DFT results

| crystal | symmetry | method | shear modulus μ [GPa] | Young's modulus (Y) [GPa] | expt. |
|---|---|---|---|---|---|
| ZnNi2O4 | I41/a | r²SCAN | 69 | 185 | - |
| Co2B | I4/mcm | r²SCAN | 134 | 346 | - |
| GaSiAs | Imm2 | r2SCAN+rVV10 | 54 | 131 | - |
| LaNiAs2 | I-4m2 | r2SCAN+rVV10 | 62 | 154 | - |
| Sr2Fe2Si2C | C2/m | r²SCAN | 43 | 101 | - |
| MnNi4Al3 | Im-3m | r²SCAN | 88 | 225 | - |
| Ti3GeO8 | C222 | r²SCAN | 69 | 185 | - |
| Sr2GaSbS5 | Pnma | r2SCAN+rVV10 | 22 | 55.3 | - |
| MgTe | F-43m | r²SCAN | 14 | 36 | - |
| rhombohedral GaF3 | - | r²SCAN | 51 | 110 | - |
| ZnTe | P6422 | r2SCAN+rVV10 | 31 | 80 | ZnTe (F-43m): shear modulus 23.5 GPa, Young's modulus 60 GPa (polycrystal, 298 K) |
| K2P2S6 | Immm | r2SCAN+rVV10 | 7 | 19 | - |
| ScAl2CON | R-3m | r²SCAN | 135 | 327 | - |
| Li5NiO4 | Aea2 | r2SCAN+U | 53 | 132 | - |
| LaCuNb2O7 | P4/mmm | r²SCAN | 28 | 79 | - |
| VO(SeO3) | P21/c | r2SCAN+U | 34 | 87 | - |